First-principles data

tetragonal Ta2Mo [P4/nmm, No. 129] / mBEEF / density of states within about 0.4 eV of the Fermi level 0.936 states/eV per atom
2H-YCuO2 [P63/mmc], Mn substituting for Cu, 1 in 8 / DFT-PBEsol / net spin moment of the cell 4 μB / largest spin moment on one atom 3.362 μB
cubic MgScNiCu [F-43m, No. 216] / DFT-PBEsol / formation energy -0.25 eV/atom
tetragonal K5AuI4 [I4/mmm, No. 139], neutral vacant K site (VK) (next to 6 I), 30-atom cell / DFT-r2SCAN / net spin moment of the cell 1 μB / largest spin moment on one atom 0.312 μB